| Crystal | Symmetry | System | Method | Remark | Result |
|---|---|---|---|---|---|
| gas-phase reaction AsH2(OtBu) → AsH2 + OtBu | - | - | ωB97M-V//PBE0-D3(BJ) | not checked against measurements | bond dissociation energy at 298 K (as an enthalpy) 270.4 kJ mol⁻¹; Δ_rG (298 K, 1 bar) 221 kJ mol⁻¹; Δ_rG (500 K, 1 bar) 186 kJ mol⁻¹; Δ_rG (700 K, 1 bar) 152 kJ mol⁻¹ |
| amorphous indium-gallium oxide (1:1 In:Ga) | - | O atom (bonded to 1 In and 2 Ga at 1.87 to 2.10 Å), defect-free, melt-quenched sample 4 | LAK on r2SCAN geometries | such values missed their lab check; a learned potential made the glass | ¹⁷O quadrupolar coupling constant C_Q 5.95 MHz |
| dizirconium silicide | I4/mcm | 0.2 atomic percent excess silicon | RPBE + transition-state theory with r2SCAN vibrations | the same calculation in r2SCAN missed its lab check on diffusion in compounds; a lower path may exist | activation energy for net-transport (non-tracer) diffusion of Si along the c axis at 300 °C 2.59 eV; log₁₀(D_c / cm² s⁻¹) for net Si transport at 100 °C (non-tracer) -37.6; log₁₀(D_c / cm² s⁻¹) for net Si transport at 300 °C (non-tracer) -25.3; log₁₀(D_c / cm² s⁻¹) for net Si transport at 400 °C (non-tracer) -21.9 |
| amorphous SiO2 with 4.1×10¹⁴ OH/cm² | - | reaction OH* + ethanedithiol → C2H5S2* + H2O (ethanedithiol = 1,2-ethanedithiol), 1.45 nm² supercell, gas pressure 10 Pa | transition-state theory on r2SCAN+rVV10 | not checked against measurements; one patch of a glass that a learned potential made; the slab has a lower form | Arrhenius desorption energy E_des of the gaseous product, T = 250 °C 0.59 eV; lg(A/s⁻¹), desorption of the gaseous product, T = 250 °C 16.1; log10 of the first-order rate constant for desorption of the gaseous product in s⁻¹ at 250 °C 10.5 |
| alpha-AlF3 (01-12), 5-fold coordinated site | - | reaction Al(CO)* + CO(g) → Al(CO)2* at a top Al atom (originally bonded to 5 F), lateral cell area of 1.92 nm² | r2SCAN+rVV10 | not checked against measurements; a state may be metastable | energy change on ligand uptake 1.69 eV |
| gas-phase ion-pair formation e⁻ + Ga(O)Me → GaO⁻ + CH3⁺ + e⁻ | - | - | PBE0-D3(BJ)//ωB97X-D3(BJ) | not checked against measurements | thermochemical threshold at 0 K 10.43 eV |
| the reaction cyclo[CH(O)CH2CHCHCHCH2CH2CH]* → cyclo[CH(O)CH2CHCHCHCHCH2CH]* + H* on Cu(111) | - | - | harmonic transition-state theory on RPBE//rev-vdW-DF2 | - | log10 of the rate constant of the forward reaction in s⁻¹ at 200 °C 6.1; log10 of the rate constant of the forward reaction in s⁻¹ at 300 °C 7.4; log10 of the rate constant of the forward reaction in s⁻¹ at 400 °C 8.3; log10 of the reverse rate constant in s⁻¹ at 300 °C, per site at unit coverages 8.0 |
| clean Si(111)-2×2 with adatoms | - | reaction Si2H6(g) → SiH3* + SiH3* (dissociative adsorption; SiH3 goes to the Si adatom and SiH3 to the Si rest atom) at an adatom and the nearest rest atom (bare Si and bare Si), 1.54 nm² cell | r2SCAN+rVV10 | - | smaller of the two new Si–Si bond distances in the product structure 2.35 Å; bond length r(Si–Si) in the reaction product (longer of two bonds created) 2.35 Å |